First-principles data

When Hf-site Cd in rock-salt HfN (6.25% Cd) is calculated with LAK, the density of states within about 0.4 eV of the Fermi level is 0.273 states/eV per atom.
We ran r2SCAN+SOC on PtAu (space group Cmmm) and found that its formation energy is 0.0 eV per atom.
When the (010) surface of Sc2Te3 (space group Immm) (11.5 Å film) is calculated with BEEF-vdW, the calculated smallest direct gap is 0.707 eV.
When a neutral Mg vacancy in MgCrGaS4 (space group Imma) (28-atom cell, from the pure elements) is calculated with DFT (r2SCAN), the formation energy is 5.2 eV.
When the (110) surface of Pb2Sn2S3Se (space group P4mm) (11.7 Å film) is calculated with hybrid DFT (HSE06), the ionization energy is 4.7 eV.
We ran DFT (PBEsol) on FePd2Al4 (space group R-3m) and found that its density of states within about 0.4 eV of the Fermi level is 0.472 states/eV per atom.
When neutral C at an interstitial site in Rh4Zn2SnSi (space group P4/mmm) (32-atom cell, from the pure elements) is calculated with r2SCAN+SOC, the formation energy is 2.3 eV.
We ran r2SCAN+SOC on Pb-site Bi (next to 3 S and 3 Se) in Pb4S2SeTe (space group R-3m) (1 in 16) and found that its substitution energy is 0.9 eV.
When neutral antisite Al on the P sublattice (next to 4 In) in In6AlP2As5 (space group Cm) (42-atom cell, from the pure elements) is calculated with DFT (r2SCAN), the formation energy is 2.8 eV.
We ran DFT (PBEsol) on La substituting for Pu in PuGa6 (space group P4/nbm) (1 in 4) (remark: not the ground state) and found that its density of states within about 0.4 eV of the Fermi level is 0.957 states/eV per atom, its spin polarisation near the Fermi level is 70.82 %, its net spin moment of the cell is 16.15 μB and its largest spin moment on one atom is 5.012 μB.
We ran DFT (PBEsol) on NbPt3 (space group I4/mmm) and found that its density of states within about 0.4 eV of the Fermi level is 0.558 states/eV per atom.
When SrNi4In2 (space group I4/mcm) is calculated with DFT (r2SCAN), the volume is 17 Å³ per atom.